Calculated properties

Formula; Symmetry; Case; Theory; Volume per atom [A^3/atom]
TiNbWN₃; Imm2, no. 44; -; TPSS; 10.3
Ga₂Al₃P₅; Imm2, no. 44; -; MACE-MPA-0 (machine-learned potential); 20.8
Mg2OS; P-6m2; at 10 GPa; PET-OMat-S (machine-learned potential); 12.7
Pb3ZrTi2O9; Pmm2; -; SevenNet-0+D3(BJ) (machine-learned potential); 13.7
Y₃In₂GaN₆; P4mm, no. 99; -; PBE; 13.6
PbSnO₂; P4mm, no. 99; -; rev-vdW-DF2; 19.0
Ti₂CoCu; P4/mmm, no. 123; +1% [100] uniaxial strain; PET-OMat-S (machine-learned potential); 13.8
NbWS4; P-6m2; +1% biaxial strain in the (0001) plane; GFN1-xTB (tight binding); 17.1
Zr₈N₅; P4̄m2, no. 115; -; r2SCAN; 15.0
HfTi₃O₈; C2/m, no. 12; -3% [010] uniaxial strain; PET-MAD-S 1.6 (machine-learned potential); 10.8
InGaPAs; Pmm2, no. 25; -; LDA; 23.5
YSc₂InN₄; I4/mmm, no. 139; +2.25% [100] uniaxial strain; PET-MAD-S 1.6 (machine-learned potential); 12.7